DFT results

With transition-state theory on optB88-vdW//r2SCAN+rVV10, we obtain for the reaction Mo(cht)(CO)3 → C10H7MoO3* + H* (by C-H scission; Mo(cht)(CO)3 = tricarbonyl(cycloheptatriene)molybdenum) at a full inhibitor layer of aniline (bound by aniline → C6H6N* + ½ H2; 2.0 per nm²), less one molecule per cell, on bare W(110) (1.48 nm² cell, gas at 10 Pa) (remark: not checked against measurements; with estimated vibrations) a log10 of the site-normalised net rate (s⁻¹) at 150 °C, parallel reactions not considered of 4.2, a log10 of the site-normalised net rate (s⁻¹) at 250 °C, parallel reactions not considered of 4.1 and a log10 of the site-normalised net rate (s⁻¹) at 350 °C, parallel reactions not considered of 4.1.
With transition-state theory on rev-vdW-DF2//r2SCAN+rVV10, we obtain for the reaction [C2H3O2]* + HfCpCl3 → Cl* + [C2H3O2]Hf(C5H5)Cl2 (HfCpCl3 = trichloro(cyclopentadienyl)hafnium) at a full inhibitor layer of acetic acid (bound by AcOH + OH* → C2H3O2* + H2O; 3.4 per nm²) on OH-terminated amorphous SiO2 (4.1 OH nm⁻²) (1.45 nm² slab cell, gas phase at 10 Pa) (remark: not checked against measurements; an unconfirmed saddle; one patch of a glass that a learned potential made; the slab has a lower form; with estimated vibrations) a log10 of the site-normalised net rate (s⁻¹) at 150 °C, parallel reactions not considered of -7.3, a log10 of the site-normalised net rate (s⁻¹) at 250 °C, parallel reactions not considered of -6.4 and a log10 of the site-normalised net rate (s⁻¹) at 350 °C, parallel reactions not considered of -5.8.
Calculations on the reaction HfCpCl3 → Hf(C5H5)Cl2* + Cl* (HfCpCl3 = trichloro(cyclopentadienyl)hafnium) on amorphous HfO2 with 6.7 OH per nm² (1.19 nm² cell, gas at 10 Pa) with transition-state theory on optB88-vdW//r2SCAN+rVV10 (remark: r2SCAN+rVV10 missed its lab check on sticking probabilities; one patch of a glass that a learned potential made; the product can fall back, so it assumes a further step that takes 1 s) yield a log10 of the site-normalised net rate (s⁻¹) at 150 °C, parallel reactions not considered of -3.1, a log10 of the site-normalised net rate (s⁻¹) at 250 °C, parallel reactions not considered of -2.6, a log10 of the site-normalised net rate (s⁻¹) at 350 °C, parallel reactions not considered of -2.2 and a log10 of the site-normalised net rate (s⁻¹) at 450 °C, parallel reactions not considered of -2.7.
With transition-state theory on HSE06-D3(BJ)//r2SCAN+rVV10, we obtain for the reaction N-H* + Ru(tmm)(CO)3 → N-Ru(CO)3(tmm·H)* (Ru(tmm)(CO)3 = tricarbonyl(trimethylenemethane)ruthenium) at a full inhibitor layer of butyltrihydroxysilane (bound by Si(nBu)(OH)3 + NH2* → SiC4H11O3* + NH3; 3.4 per nm²), less one molecule per cell, on amorphous Si3N4, surface groups: 4.3 NH2/nm² + 4.3 NH/nm² (1.16 nm² slab cell, gas phase at 10 Pa) (remark: not checked against measurements; its edge-sharing tetrahedra may be unusually reactive; one patch of a glass that a learned potential made; the product can fall back, so it assumes a further step that takes 1 s; the reference layer relaxed to a lower form; the slab has a lower form; with estimated vibrations) a log10 of the site-normalised net rate (s⁻¹) at 150 °C, parallel reactions not considered of -22.2, a log10 of the site-normalised net rate (s⁻¹) at 250 °C, parallel reactions not considered of -20.6 and a log10 of the site-normalised net rate (s⁻¹) at 350 °C, parallel reactions not considered of -19.4.
Calculations on the reaction [C6H5N]H* + Ru(EtCp)2 → [C6H5N]Ru(EtCp)* + EtCpH (Ru(EtCp)2 = bis(ethylcyclopentadienyl)ruthenium) at a full inhibitor layer of aniline (bound by aniline + OH* → C6H6N* + H2O; 3.9 per nm²) on OH-terminated amorphous Ta2O5 (4.7 OH nm⁻²) (1.27 nm² slab cell, gas phase at 10 Pa) with transition-state theory on ωB97M-V//r2SCAN+rVV10 (remark: not checked against measurements; a higher saddle may lie on the way; a spectator ligand has slipped on or left its metal; an unconfirmed saddle; one patch of a glass that a learned potential made; the separated products may be too high; the slab has a lower form; with estimated vibrations) yield a log10 of the site-normalised net rate (s⁻¹) at 150 °C, parallel reactions not considered of -43.9, a log10 of the site-normalised net rate (s⁻¹) at 250 °C, parallel reactions not considered of -36.0 and a log10 of the site-normalised net rate (s⁻¹) at 350 °C, parallel reactions not considered of -30.6.
Calculations on the reaction [C5H4N]* + Hf(NMe2)4 → NMe2* + [C5H4N]Hf(NMe2)3* (Hf(NMe2)4 = tetrakis(dimethylamido)hafnium) at a full inhibitor layer of pyridine (bound by pyridine → C5H4N* + ½ H2; 4.6 per nm²), less one molecule per cell, on bare Mo(110) (1.54 nm² cell, gas at 10 Pa) with transition-state theory on rev-vdW-DF2//r2SCAN+rVV10 (remark: not checked against measurements; from a constrained structure, not a true saddle; the product can fall back, so it assumes a further step that takes 1 s; with estimated vibrations) yield a log10 of the site-normalised net rate (s⁻¹) at 150 °C, parallel reactions not considered of -17.1, a log10 of the site-normalised net rate (s⁻¹) at 250 °C, parallel reactions not considered of -17.2 and a log10 of the site-normalised net rate (s⁻¹) at 350 °C, parallel reactions not considered of -17.5.
Calculations on the reaction Ti(NMe2)4 → C8H23N4Ti* + H* (by C-H scission; Ti(NMe2)4 = tetrakis(dimethylamido)titanium) at a full inhibitor layer of butanethiol (bound by BuSH → C4H9S* + ½ H2; 5.7 per nm²), less one molecule per cell, on pristine Ru(0001) (1.57 nm² slab cell, gas phase at 10 Pa) with transition-state theory on r2SCAN+rVV10 (remark: not checked against measurements; a product has no bond to the surface, and might desorb; an unconfirmed saddle; assumes that the H is carried off; with estimated vibrations) yield a log10 of the site-normalised net rate (s⁻¹) at 150 °C, parallel reactions not considered of -24.0, a log10 of the site-normalised net rate (s⁻¹) at 250 °C, parallel reactions not considered of -20.8 and a log10 of the site-normalised net rate (s⁻¹) at 350 °C, parallel reactions not considered of -18.5.
With transition-state theory on optB88-vdW//r2SCAN+rVV10, we obtain for the reaction nPrCOOH → C4H7O2* + H* (by O-H scission; nPrCOOH = butanoic acid) on bare Cu(111) (0.88 nm² cell, gas at 10 Pa) (remark: r2SCAN+rVV10 missed its lab check on sticking probabilities; assumes that the H is carried off) a log10 of the site-normalised net rate (s⁻¹) at 150 °C, parallel reactions not considered of 1.0, a log10 of the site-normalised net rate (s⁻¹) at 250 °C, parallel reactions not considered of 0.8, a log10 of the site-normalised net rate (s⁻¹) at 350 °C, parallel reactions not considered of 0.7 and a log10 of the site-normalised net rate (s⁻¹) at 450 °C, parallel reactions not considered of 0.7.
Calculations on the reaction C3H9OSi* + H2 → C3H10OSi + H* at a full inhibitor layer of (diethylamino)trimethylsilane (bound by SiMe3(NEt2) + H* → SiC3H9* + C4H11N; 2.7 per nm²) on OH-terminated amorphous Al2O3 (7.2 OH nm⁻²) (1.11 nm² slab cell, gas phase at 10 Pa) with transition-state theory on optB88-vdW//r2SCAN+rVV10 (remark: r2SCAN+rVV10 missed its lab check on layers' densities and losses; one patch of a glass that a learned potential made; the slab has a lower form) yield a log10 of the site-normalised net rate (s⁻¹) at 150 °C, parallel reactions not considered of -21.2, a log10 of the site-normalised net rate (s⁻¹) at 250 °C, parallel reactions not considered of -15.6, a log10 of the site-normalised net rate (s⁻¹) at 350 °C, parallel reactions not considered of -12.1 and a log10 of the site-normalised net rate (s⁻¹) at 450 °C, parallel reactions not considered of -9.9.
Calculations on the reaction O-H* + RuO4 → O* and (RuO4·H)* on amorphous MoO3 with an OH density of 4.1 nm⁻², as a model of native Mo oxide (1.46 nm² slab cell, gas phase at 10 Pa) with transition-state theory on optB88-vdW//r2SCAN+rVV10 (remark: r2SCAN+rVV10 missed its lab check on sticking probabilities; a lower path may exist; one patch of a glass that a learned potential made; the product can fall back, so it assumes a further step that takes 1 s; with estimated vibrations) yield a log10 of the site-normalised net rate (s⁻¹) at 150 °C, parallel reactions not considered of -18.4, a log10 of the site-normalised net rate (s⁻¹) at 250 °C, parallel reactions not considered of -17.1, a log10 of the site-normalised net rate (s⁻¹) at 350 °C, parallel reactions not considered of -16.2 and a log10 of the site-normalised net rate (s⁻¹) at 450 °C, parallel reactions not considered of -15.5.
With transition-state theory on rev-vdW-DF2//r2SCAN+rVV10, we obtain for the reaction Mo(cht)(CO)3 → C10H7MoO3* + H* (by C-H scission, on the surface's metal atoms; Mo(cht)(CO)3 = tricarbonyl(cycloheptatriene)molybdenum) at a full inhibitor layer of butylphosphonic acid (bound by BuPO3H2 → PC4H10O3* + ½ H2; 5.6 per nm²) on bare TiN(100) (1.78 nm² cell, gas at 10 Pa) (remark: not checked against measurements; a surface atom is drawn up, over an unknown barrier; from a constrained structure, not a true saddle; its electronic state is in doubt; the final products' energy is unknown; with estimated vibrations) a log10 of the site-normalised net rate (s⁻¹) at 150 °C, parallel reactions not considered of -118.6, a log10 of the site-normalised net rate (s⁻¹) at 250 °C, parallel reactions not considered of -96.6 and a log10 of the site-normalised net rate (s⁻¹) at 350 °C, parallel reactions not considered of -81.6.
Calculations on the reaction O-H* + HfCl4 → O-HfCl3* + HCl at a full inhibitor layer of acetylacetone (enol) (bound by Hacac + OH* → C5H7O2* + H2O; 2.0 per nm²) on amorphous TiO2 with 4.1 OH per nm² (1.46 nm² cell, gas at 10 Pa) with transition-state theory on HSE06-D3(BJ)//r2SCAN+rVV10 (remark: not checked against measurements; one patch of a glass that a learned potential made; with estimated vibrations) yield a log10 of the site-normalised net rate (s⁻¹) at 150 °C, parallel reactions not considered of 4.0, a log10 of the site-normalised net rate (s⁻¹) at 250 °C, parallel reactions not considered of 4.1 and a log10 of the site-normalised net rate (s⁻¹) at 350 °C, parallel reactions not considered of 4.1.
Calculations on the reaction [C5H4N]* + Ru(tmm)(CO)3 → [C5H4N]Ru(tmm)(CO)2* + CO (Ru(tmm)(CO)3 = tricarbonyl(trimethylenemethane)ruthenium) at a full inhibitor layer of pyridine (bound by pyridine → C5H4N* + H*; 3.8 per nm²) on bare (001) face of TiSi2 in the C54 structure (Strukturbericht notation) (1.57 nm² slab cell, gas phase at 10 Pa) with transition-state theory on rev-vdW-DF2//r2SCAN+rVV10 (remark: not checked against measurements; from a constrained structure, not a true saddle; the final products' energy is unknown; the slab has a lower form; with estimated vibrations) yield a log10 of the site-normalised net rate (s⁻¹) at 150 °C, parallel reactions not considered of -45.4, a log10 of the site-normalised net rate (s⁻¹) at 250 °C, parallel reactions not considered of -37.1 and a log10 of the site-normalised net rate (s⁻¹) at 350 °C, parallel reactions not considered of -31.5.
With transition-state theory on rev-vdW-DF2//r2SCAN+rVV10, we obtain for the reaction Ru(tmm)(CO)3 → Ru(tmm)(CO)2* + CO (Ru(tmm)(CO)3 = tricarbonyl(trimethylenemethane)ruthenium) at a full inhibitor layer of (dimethylamino)trimethylsilane (bound by SiMe3(NMe2) + H* → SiC3H9* + C2H7N; 2.8 per nm²) on Cu2O(100) with a bridging OH density of 5.6 nm⁻², as a model of the native oxide on Cu (1.43 nm² slab cell, gas phase at 10 Pa) (remark: not checked against measurements; from a constrained structure, not a true saddle; the final products' energy is unknown; with estimated vibrations) a log10 of the site-normalised net rate (s⁻¹) at 150 °C, parallel reactions not considered of -46.4, a log10 of the site-normalised net rate (s⁻¹) at 250 °C, parallel reactions not considered of -37.8 and a log10 of the site-normalised net rate (s⁻¹) at 350 °C, parallel reactions not considered of -31.9.
Calculations on the reaction O-[C3H9Si]* + Ru(EtCp)2 → O-Ru(EtCp)* + [C3H9Si]EtCp (Ru(EtCp)2 = bis(ethylcyclopentadienyl)ruthenium) at a full inhibitor layer of (dimethylamino)trimethylsilane (bound by SiMe3(NMe2) + H* → SiC3H9* + C2H7N; 3.0 per nm²), less one molecule per cell, on hydroxylated monoclinic ZrO2 (-111) surface with a bridging OH density of 4.5 nm⁻² (1.33 nm² slab cell, gas phase at 10 Pa) with transition-state theory on ωB97M-V//r2SCAN+rVV10 (remark: not checked against measurements; from a constrained structure, not a true saddle; the final products' energy is unknown; with estimated vibrations) yield a log10 of the site-normalised net rate (s⁻¹) at 150 °C, parallel reactions not considered of -57.5, a log10 of the site-normalised net rate (s⁻¹) at 250 °C, parallel reactions not considered of -46.7 and a log10 of the site-normalised net rate (s⁻¹) at 350 °C, parallel reactions not considered of -39.5.